Computed values

When Al4RhIr2 [R-3m, No. 166] is calculated with PET-OMat-S (machine-learned potential), the elastic constant C44 is 65.10 GPa, the Poisson's ratio (Hill average) is 0.313, the longitudinal speed of sound in a polycrystal is 5.347 km/s, the transverse speed of sound in a polycrystal is 2.791 km/s and the elastic Debye temperature is 376.3 K.
When Tl2K3Br5 [I4/mmm, No. 139] is calculated with MACE-MPA-0 (machine-learned potential), the elastic constant C44 is 2.88 GPa, the Poisson's ratio (Hill average) is 0.331, the longitudinal speed of sound in a polycrystal is 2.368 km/s, the transverse speed of sound in a polycrystal is 1.189 km/s and the elastic Debye temperature is 118.0 K.
When PtCsF6 [R-3m, No. 166] is calculated with PET-MAD-S 1.6 (machine-learned potential), the elastic constant C44 is 1.91 GPa and the Poisson's ratio (Hill average) is 0.343.
We ran PET-OMat-S (machine-learned potential) on FeNiAg2 [P4mm] and found that its elastic constant C44 is 52.98 GPa, its Poisson's ratio (Hill average) is 0.347, its longitudinal speed of sound in a polycrystal is 4.158 km/s, its transverse speed of sound in a polycrystal is 2.012 km/s and its elastic Debye temperature is 275.6 K.
We ran GGA-PBEsol on In2Pd [Fm-3m, No. 225] and found that its elastic constant C44 is 28.84 GPa, its Poisson's ratio (Hill average) is 0.363, its longitudinal speed of sound in a polycrystal is 3.833 km/s, its transverse speed of sound in a polycrystal is 1.776 km/s and its elastic Debye temperature is 214.5 K.
When Ca2Ni4AgP3 [P-4m2] is calculated with PET-OMat-S (machine-learned potential), the elastic constant C44 is 26.69 GPa, the Poisson's ratio (Hill average) is 0.370, the longitudinal speed of sound in a polycrystal is 5.248 km/s, the transverse speed of sound in a polycrystal is 2.382 km/s and the elastic Debye temperature is 321.9 K.
We ran PET-MAD-S 1.6 (machine-learned potential) on PbLi2F6 [R3, No. 146] and found that its elastic constant C44 is 19.01 GPa, its Poisson's ratio (Hill average) is 0.243, its longitudinal speed of sound in a polycrystal is 3.437 km/s, its transverse speed of sound in a polycrystal is 2.003 km/s and its elastic Debye temperature is 285.9 K.
When Au8Zr [I4/mmm, No. 139] is calculated with EAM (force field), the elastic constant C44 is 36.15 GPa, the Poisson's ratio (Hill average) is 0.432, the longitudinal speed of sound in a polycrystal is 3.148 km/s, the transverse speed of sound in a polycrystal is 1.088 km/s and the elastic Debye temperature is 140.5 K.
When CaSrSSe [R3m, No. 160] is calculated with MACE-MPA-0 (machine-learned potential), the elastic constant C44 is 37.15 GPa, the Poisson's ratio (Hill average) is 0.229, the longitudinal speed of sound in a polycrystal is 4.998 km/s, the transverse speed of sound in a polycrystal is 2.962 km/s and the elastic Debye temperature is 324.8 K.
We ran PET-OMat-S (machine-learned potential) on Ag8Ni [I4/mmm] and found that its elastic constant C44 is 38.94 GPa, its Poisson's ratio (Hill average) is 0.383, its longitudinal speed of sound in a polycrystal is 3.587 km/s, its transverse speed of sound in a polycrystal is 1.560 km/s and its elastic Debye temperature is 204.0 K.
We ran HSE on K2Pd [P6/mmm] and found that its elastic constant C44 is 1.83 GPa.
We ran PET-OMAD-S (machine-learned potential) on Zr2RuPt3Si4 [P-4m2] and found that its elastic constant C44 is 62.69 GPa, its Poisson's ratio (Hill average) is 0.360, its longitudinal speed of sound in a polycrystal is 5.029 km/s, its transverse speed of sound in a polycrystal is 2.354 km/s and its elastic Debye temperature is 314.8 K.
When LiPbBr3 [Pm-3m] is calculated with HSE, the elastic constant C44 is 2.13 GPa and the Poisson's ratio (Hill average) is 0.352.
When MnSe [P6_3/mmc, No. 194] is calculated with r²SCAN (remark: not the ground state; doubtful: it relaxed to a cell whose proportions differ from the given one's by over 8%), the elastic constant C44 is 23.88 GPa, the largest spin moment on one atom is 4.492 μB, the Poisson's ratio (Hill average) is 0.322, the longitudinal speed of sound in a polycrystal is 4.575 km/s, the transverse speed of sound in a polycrystal is 2.343 km/s and the elastic Debye temperature is 285.0 K. Experimentally, MnSe (cubic, Fm-3m) has a Debye temperature of 360 K.
When WVSi2C4 [P3m1, No. 156] is calculated with PET-OMAD-S (machine-learned potential), the elastic constant C44 is 44.05 GPa, the Poisson's ratio (Hill average) is 0.345, the longitudinal speed of sound in a polycrystal is 7.119 km/s, the transverse speed of sound in a polycrystal is 3.466 km/s and the elastic Debye temperature is 519.2 K.
We ran MACE-MPA-0 (machine-learned potential) on Cu3IrSc4 [P4/mmm, No. 123] and found that its elastic constant C44 is 52.19 GPa, its Poisson's ratio (Hill average) is 0.287, its longitudinal speed of sound in a polycrystal is 4.824 km/s, its transverse speed of sound in a polycrystal is 2.634 km/s and its elastic Debye temperature is 339.1 K.
We ran MACE-MPA-0 (machine-learned potential) on FeY2BaO6 [R-3, No. 148] and found that its elastic constant C44 is 12.26 GPa, its Poisson's ratio (Hill average) is 0.349, its longitudinal speed of sound in a polycrystal is 4.635 km/s, its transverse speed of sound in a polycrystal is 2.233 km/s and its elastic Debye temperature is 298.3 K.
We ran MACE-MPA-0 (machine-learned potential) on BaNi3 [R-3m] and found that its elastic constant C44 is 12.63 GPa, its Poisson's ratio (Hill average) is 0.293, its longitudinal speed of sound in a polycrystal is 4.140 km/s, its transverse speed of sound in a polycrystal is 2.240 km/s and its elastic Debye temperature is 273.7 K.
We ran PET-OMAD-S (machine-learned potential) on Zr6SiSb2 [P-62m, No. 189] and found that its elastic constant C44 is 66.15 GPa, its Poisson's ratio (Hill average) is 0.298, its longitudinal speed of sound in a polycrystal is 4.949 km/s, its transverse speed of sound in a polycrystal is 2.654 km/s and its elastic Debye temperature is 319.5 K.
When MnGeO3 [R32, No. 155] is calculated with r²SCAN (remark: not the ground state), the elastic constant C44 is 72.97 GPa, the largest spin moment on one atom is 4.269 μB, the Poisson's ratio (Hill average) is 0.333, the longitudinal speed of sound in a polycrystal is 7.259 km/s, the transverse speed of sound in a polycrystal is 3.636 km/s and the elastic Debye temperature is 557.6 K. Experiment gives MnGeO3 (ilmenite structure, R-3) a longitudinal speed of sound of 6.96 km/s (polycrystal) and a transverse speed of sound of 3.61 km/s (polycrystal). Experiment gives MnGeO3 (orthopyroxene (enstatite type), Pbca) a Debye temperature of 230 K (calorimetric, from heat capacity between 15.6 and 29 K). Experiment gives MnGeO3 (orthorhombic, Pbca) an ordered moment of 4.27 μB (for Mn, 1.1 K, Mn II site).
We ran PET-OMat-S (machine-learned potential) on CuCoLu2O6 [R-3, No. 148] and found that its elastic constant C44 is 25.13 GPa, its Poisson's ratio (Hill average) is 0.366, its longitudinal speed of sound in a polycrystal is 4.347 km/s, its transverse speed of sound in a polycrystal is 1.999 km/s and its elastic Debye temperature is 304.4 K.
When Al3Co4Si [P4/mmm, No. 123] is calculated with PET-OMat-S (machine-learned potential), the elastic constant C44 is 127.8 GPa, the Poisson's ratio (Hill average) is 0.299, the longitudinal speed of sound in a polycrystal is 6.855 km/s, the transverse speed of sound in a polycrystal is 3.669 km/s and the elastic Debye temperature is 542.4 K.
We ran PET-OMat-S (machine-learned potential) on CePt2Zn3 [P6/mmm] and found that its elastic constant C44 is 41.55 GPa, its highest zone-centre vibration of the computed cell is 237.6 cm⁻¹, its Poisson's ratio (Hill average) is 0.338, its longitudinal speed of sound in a polycrystal is 3.735 km/s, its transverse speed of sound in a polycrystal is 1.848 km/s and its elastic Debye temperature is 235.6 K.
When Pt5Sc [P6/mmm, No. 191] is calculated with PET-OMat-S (machine-learned potential), the elastic constant C44 is 66.24 GPa, the Poisson's ratio (Hill average) is 0.337, the longitudinal speed of sound in a polycrystal is 4.202 km/s, the transverse speed of sound in a polycrystal is 2.084 km/s and the elastic Debye temperature is 266.2 K.